{"compound": "gaseous MoH5", "system": "name: molybdenum pentahydride", "method": "ωB97M-V//ωB97X-D3(BJ)", "remark": "not checked against measurements", "VIE [eV]": 8.97, "adiabatic ionisation potential (AIP) for forming the rearranged cation [eV]": 7.37, "E(neutral) − E(anion) with both at the neutral equilibrium geometry [eV]": 0.88, "electron affinity (adiabatic) [eV]": 1.60, "vertical electron detachment energy of the anion [eV]": 2.58}
{"compound": "gas-phase dissociation ZnHMe⁺ → ZnH + CH3⁺", "method": "ωB97M-V//ωB97X-D3(BJ)", "remark": "not checked against measurements", "reaction energy for dissociation at 0 K [eV]": 3.39}
{"compound": "Ba-doped tetragonal (P42/nmc) ZrO₂ with Ba on 3.12% of cation sites and compensating vacancies on 1.56% of O sites", "system": "clamped to the polar phase's (001) plane at -2% biaxial strain, in its own lowest orientation, one quasi-random Zr31BaO63 cell", "method": "DFT-LDA", "remark": "not checked against measurements", "shortest axis of the pseudocubic unit cell [angstrom]": 4.917, "median of the three pseudocubic lattice parameters [angstrom]": 5.127, "maximum pseudocubic lattice parameter [angstrom]": 5.155}
{"compound": "the reaction CHC* → CH* + C* on Si-terminated TaSi2(10-12)", "method": "harmonic transition-state theory on optB88-vdW//rev-vdW-DF2", "remark": "the same calculation in rev-vdW-DF2 missed its lab check on barriers; the surface itself rearranges", "lg(k_rev/s⁻¹) at 300 °C, site-normalised, unit coverages": 6.6}